Calculated properties

compound & space group & case & theory & calculated VBM–CBM gap [eV] \\
\hline
tetragonal SnBiSbS₄ & I4̄m2, No. 119 & at 2 GPa & DFT-HSE06 & 0.00 \\